Computed values

* pristine bixbyite Sc₂O₃(111) surface, ligand transfer O* + SF4 → O-SF3* + F*, which hands F to a top Sc atom (originally bonded to 5 O), 1.67 nm² cell: r²SCAN+rVV10 F-Sc separation at the saddle point (bond formed in the reaction) 2.31 Å, S-O separation at the saddle point (bond formed in the reaction) 1.76 Å, S-F separation at the saddle point (bond broken in the reaction) 2.03 Å, lower bound on the imaginary frequency of the first-order saddle point 83 cm⁻¹